[PET-OMat-S (machine-learned potential)] ordered Hf0.5Zr0.5Mn2 (F-43m, No. 216), +1% axial strain along [110] at fixed cross-section: E_strained − E_unstrained = 0.778 meV per atom, uniaxial normal stress (compression negative) = 1.737 GPa
[MS1] YScIn2N4 (Pmm2), -3% uniaxial strain along [001], other dimensions held: E_strained − E_unstrained = 14.25 meV per atom, uniaxial normal stress (compression negative) = -11.10 GPa
[MEAM (force field)] VPt (P4/mmm, No. 123), +2% axial strain along [001] at fixed cross-section: E_strained − E_unstrained = 8.414 meV per atom, uniaxial normal stress (compression negative) = 8.773 GPa
[r2SCAN meta-GGA] TiAu4 (I4/m, No. 87), biaxially strained by +2.4% in the (110) plane: E_strained − E_unstrained = 10.57 meV per atom, average in-plane stress (tensile positive) = 4.032 GPa
[r2SCAN meta-GGA] tetragonal zircon BiVO4 (I41/amd), +0.8% uniaxial strain along [100]: E_strained − E_unstrained = 0.492 meV per atom, uniaxial normal stress (compression negative) = 1.348 GPa
[PET-OMAD-S+D3(BJ) (machine-learned potential)] BiSbSTe2 (Cm, No. 8), uniaxial strain ∥ [010]: -1%: E_strained − E_unstrained = 0.353 meV per atom, uniaxial normal stress (compression negative) = -0.426 GPa
[DFT-LDA] cinnabar (mercury(II) sulfide), biaxially strained by -0.8% in the (11-20) plane: E_strained − E_unstrained = 0.664 meV per atom, average in-plane stress (tensile positive) = -0.585 GPa
[CHGNet 0.3.0 (machine-learned potential)] aluminium tetraoxycarbide (Cmc21, No. 36), uniaxial strain ∥ [001]: +2.25%: E_strained − E_unstrained = 1.706 meV per atom, uniaxial normal stress (compression negative) = 1.953 GPa